DFT results

crystal; space group; case; theory; remark; result
C; Fd-3m; Pd on C's site, charge +2, no free-carrier scattering, 1e20 defects/cm³; r²SCAN + T-matrix and Boltzmann transport; this method missed its lab check on dopants that give free carriers; "mean phonon-defect scattering rate (4 THz) 10 ns⁻¹; mean phonon-defect scattering rate (6 THz) 1100 ns⁻¹; mean phonon-defect scattering rate (8 THz) 64 ns⁻¹; mean phonon-defect scattering rate (12 THz) 41 ns⁻¹; mean phonon-defect scattering rate (16 THz) 88 ns⁻¹; mean phonon-defect scattering rate (24 THz) 110 ns⁻¹"
amorphous InGaZnO4 of low density (5.53 g/cm³); -; "O atom (bonded to 1 In and 2 Ga; 2.88 Å from the defect) at interstitial H (charge +1; as a hydroxyl; nearest metals Ga at 2.3 Å, Ga at 2.3 Å, Zn at 2.5 Å, In at 2.9 Å and In at 3.0 Å)"; LAK on r²SCAN geometries; "such values missed their lab check; a learned potential made the glass; includes a lasting rearrangement of the glass"; quadrupole coupling C_Q of ¹⁷O 4.73 MHz
gas-phase dissociative ionization e⁻ + AlH3(NMe3) → AlH2(NMe3) + H⁺ + 2 e⁻; -; -; CCSD(T)//ωB97X-D3(BJ); not checked against measurements; thermochemical threshold energy at 0 K 17.36 eV
ZrCp(NMe2)3 adsorbed on bare anatase TiO2(101); -; intact molecule, surface coverage 0.52 nm^-2; HSE06-D3//r²SCAN+rVV10; not checked against measurements; adsorption energy (negative if bound) -1.94 eV
hydroxylated (-111) face of monoclinic-phase HfO2 bearing 2.3 terminal and 2.3 bridging OH groups per square nanometer; -; "surface O atom (bonded to 3 Hf, and to Hf of the adsorbate; 1.0 Å below the adsorbate-free surface's top heavy atom) beside the adsorbed product of the step (O)2Hf(C5H5)(NMe2)* + H2O → (O)2Hf(C5H5)(OH)* + HNMe2 (earlier: HfCp(NMe2)3 binds at O-H and loses NMe2 as HNMe2, then the grafted group loses NMe2 as HNMe2 to another O-H), θ = 0.76 nm⁻²"; r²SCAN on r²SCAN+rVV10 geometries; the product may have lower forms; "Bader charge of O (ground state) -1.35 e; Bader charge of O (with the core hole, counting its charge) -0.82 e"
gas-phase reaction MnF → Mn + F; -; -; PBE0-D3(BJ); -; "bond dissociation enthalpy at 298 K 462.3 kJ/mol; reaction entropy at 298 K and 1 bar 91 J/(mol K)"
amorphous mixed oxide of indium, gallium and zinc in the atomic proportions 1:3:6; -; "O atom (bonded to 1 In, 1 Ga and 2 Zn; 3.37 Å from the defect) at an O vacancy (charge 0; the missing O was bonded to 1 Ga and 3 Zn; nearest metals Zn at 1.5 Å, Ga at 1.5 Å, Zn at 2.0 Å, Zn at 2.3 Å and Zn at 3.4 Å)"; r2SCAN meta-GGA; "such values missed their lab check; a learned potential made the glass"; "quadrupole coupling C_Q of ¹⁷O -3.20 MHz; field-gradient asymmetry η 0.71"
bare Mo(110); -; ordered monolayer of the carboxylic acid C3H6O2 (R-COOH → RCOO* + ½ H2, R = ethyl), 4.77 molecules per nm², 1 per cell; r²SCAN+rVV10 on rev-vdW-DF2 geometries; "not checked against measurements; a carboxylate has bent over, and binds through its carbon too"; reaction energy per molecule (from the uncoated surface and the gas, negative if favourable) -2.53 eV
Si(100)(2×1) saturated with one OH/H pair per dimer (all OH on one side of the row); -; inhibitor layer of aniline (bound by aniline → C6H6N* + H*, opening a bond of the surface), A = 1.18 nm² per cell; r²SCAN+rVV10; "this method missed its lab check on layers' densities and losses; this layer may not form"; saturation coverage (until sites run out or further molecules gain over 0.5 eV less than the first) 2.5 molecules per nm²
formation of [In(H2PO4)(H2O)5]²⁺ from [In(H2O)6]³⁺ and H2PO4⁻ in aqueous solution with release of H2O; -; ligand, in any protonation state: phosphate; PBE0-D3(BJ)/SMD//B3LYP-D4 with no outer waters; "the same calculation in ωB97M-V/SMD missed its lab check; the method's mean absolute error on like measurements is 8.8 log units"; log10 of the binding constant at 25 °C 10.0
N on O's site in amorphous In-Ga-Zn oxide (In:Ga:Zn = 4:1:1); -; at an O site originally bonded to Ga at 1.98 Å, In at 2.11 Å, In at 2.23 Å, In at 2.43 Å; HSE06 (relaxed in HSE06); "a learned potential made the glass; not checked against measurements, and a related check on crystals missed; the RPA puts such levels lower in energy; one site in one model"; transition level below conduction band (+1/-1) 0.65 eV
clean C54-TiSi2(001); -; O atom (bonded to 2 Si and Ti of the surface) of reacted O3 (split into 3 × O (on Si and Ti)), θ = 0.64 nm⁻²; r²SCAN+rVV10; "the thin slab distorts; the surface is metastable, as it has a lower form; other products may be lower"; "shortest bond length O-Si (to the surface) 1.71 Å; longest bond length O-Si (to the surface) 1.74 Å; bond length O-Ti (to the surface) 2.17 Å; height above the adsorbate-free surface's top heavy atom 0.8 Å"
a-In-Zn-O (In:Zn = 1:2) containing an H_i defect; -; 156-atom supercell, sample 6; r2SCAN meta-GGA; "a learned potential made the glass; the activation energy is too high, to judge by measurements"; long-range migration barrier from the deepest site (charge +1) 1.28 eV
zinc-blende AlP; F-43m, No. 216; point defect B_P, charge -2, defect conc. 1E20 cm-3, w/o free-carrier scattering; r²SCAN + T-matrix and Boltzmann transport; "this method missed its lab check on dopants that give free carriers; the defect's scattering is probably a little low"; "mean phonon-defect scattering rate from the force-constant change alone (1 THz) 0.011 ns⁻¹; mean phonon-defect scattering rate from the force-constant change alone (1.5 THz) 0.075 ns⁻¹; mean phonon-defect scattering rate from the force-constant change alone (2 THz) 0.27 ns⁻¹; mean phonon-defect scattering rate from the force-constant change alone (3 THz) 2.0 ns⁻¹; mean phonon-defect scattering rate from the force-constant change alone (4 THz) 12 ns⁻¹; mean phonon-defect scattering rate from the force-constant change alone (6 THz) 13 ns⁻¹"
a free-standing (001) film of 6 cation layers cut from polar orthorhombic (Pca21) ZrO2; -; polar axis c, at +3% biaxial strain, with 1 × (OH⁻ added on the positive face and H⁺ added on the negative face) per 28 Å² cell; r²SCAN+rVV10; not checked against measurements; "mean bond length in cation layer 1 (counted from the polarization's positive face) 2.104 Å; mean bond length in cation layer 2 (counted from the polarization's positive face) 2.177 Å; mean bond length in cation layer 3 (counted from the polarization's positive face) 2.170 Å; mean bond length in cation layer 4 (counted from the polarization's positive face) 2.170 Å; mean bond length in cation layer 5 (counted from the polarization's positive face) 2.146 Å; mean bond length in cation layer 6 (counted from the polarization's positive face) 2.124 Å"
electron-impact fragmentation of CFClBrI gas into the cation CFClBr⁺ and the atomic anion I⁻; -; -; ωB97M-V//ωB97X-D3(BJ); not checked against measurements; thermochemical threshold energy at 0 K 6.90 eV